DFT results

formula	space group	functional	remark	result
ScInN2	P-3m1	GGA-PBEsol	-	mean electron mass 0.36 m_e
NaLiTa₂O₆	Cmmm	HSE06@PBE	-	calculated smallest direct gap 4.612 eV
V3Ti2Ge3	P63/mcm	GGA-PBE	doubtful: it includes the strain energy of another functional's geometry	energy of formation -0.4 eV/atom
V₂PtNiSi₄	Pm	GGA-PBE	-	density 6.965 g/cm³; mean distance to the nearest neighbour 2.383 Å; lattice constant a 5.586 Å; lattice constant b 3.243 Å; lattice constant c 6.159 Å; β of the conventional cell 90.63 °